Calculated properties

LAK on r2SCAN geometries gives an O atom (bonded to 1 In and 2 Ga; to 2 In and 2 Ga without the defect; 2.35 Å from the defect) at an O vacancy (charge +2; the missing O was bonded to 3 In and 1 Ga; nearest metals In at 2.2 Å, Ga at 2.3 Å, In at 2.5 Å, In at 2.6 Å and Ga at 3.8 Å) in a-In-Ga-O (cation ratio In:Ga = 1:1) (remark: such values missed their lab check; a learned potential made the glass) a quadrupole coupling C_Q of ¹⁷O of 3.94 MHz.
LAK on r2SCAN geometries gives an O atom (bonded to 3 In; 3.55 Å from the defect) at interstitial H (charge -1; as H on metal; nearest metals In at 2.0 Å, In at 2.0 Å, In at 2.6 Å, In at 2.8 Å and In at 3.4 Å) in amorphous In2O3 (remark: such values missed their lab check; a learned potential made the glass; usually not the lowest form at this charge) a quadrupole coupling C_Q of ¹⁷O of 4.10 MHz.
LAK on r2SCAN geometries gives an O atom (bonded to 1 In and 2 Ga; 3.75 Å from the defect) at interstitial H (charge -1; as H on metal; nearest metals In at 1.9 Å, In at 2.0 Å, Zn at 2.8 Å, In at 2.9 Å and Ga at 3.2 Å) in amorphous phase of In-Ga-Zn-O with 1:4:1 cation stoichiometry (remark: such values missed their lab check; a learned potential made the glass; usually not the lowest form at this charge) a quadrupole coupling C_Q of ¹⁷O of 4.70 MHz.
r2SCAN with semicore states predicts that an O atom (bonded to 2 Ga and 1 Zn at 1.79 to 1.91 Å) in reduced-density amorphous InGaZnO4 (ρ = 5.24 g cm⁻³) (non-defective cell, melt-quench realization 3) (remark: such values missed their lab check; a learned potential made the glass) has a quadrupole coupling C_Q of ¹⁷O of 3.63 MHz.
HSE06 on r2SCAN geometries predicts that an O atom (bonded to 4 In; to 3 In without the defect; 2.84 Å from the defect) at interstitial H (charge -1; as H on metal; nearest metals In at 1.8 Å, In at 2.0 Å, Ga at 3.3 Å, Ga at 3.4 Å and Ga at 3.5 Å) in amorphous In-Ga oxide (In:Ga = 3:1) (remark: such values missed their lab check; a learned potential made the glass; usually not the lowest form at this charge; includes a lasting rearrangement of the glass) has a quadrupole coupling C_Q of ¹⁷O of -1.73 MHz.
HSE06 on r2SCAN geometries gives an O atom (bonded to 1 In and 2 Zn; 2.55 Å from the defect) at interstitial H (charge +1; as a hydroxyl; nearest metals Zn at 2.4 Å, Zn at 2.5 Å, In at 2.8 Å, Ga at 3.0 Å and In at 3.1 Å) in amorphous phase of In-Ga-Zn-O with 2:1:2 cation stoichiometry (remark: such values missed their lab check; a learned potential made the glass; the sign means little, as η is near 1) a quadrupole coupling C_Q of ¹⁷O of 3.41 MHz.
LAK on r2SCAN geometries predicts that an O atom (bonded to 1 In and 3 Zn; 2.94 Å from the defect) at interstitial H (charge -1; as a hydroxyl; nearest metals Zn at 2.3 Å, Zn at 2.5 Å, Zn at 2.7 Å, In at 2.7 Å and In at 2.8 Å) in amorphous phase of In-Ga-Zn-O with 4:2:3 cation stoichiometry (remark: such values missed their lab check; a learned potential made the glass; it may ionize in a larger cell; metals trap two of the electrons, and in HSE06 such forms are almost never as stable as charge +1) has a quadrupole coupling C_Q of ¹⁷O of -3.05 MHz.
HSE06 on r2SCAN geometries gives an O atom (bonded to 2 Ga and 1 Zn at 1.81 to 1.99 Å) (the 2nd highest in coupling of 3 such) in a-Ga-Zn-O (cation ratio Ga:Zn = 2:1) (non-defective cell, melt-quench realization 1) (remark: such values missed their lab check; a learned potential made the glass) a quadrupole coupling C_Q of ¹⁷O of 5.66 MHz.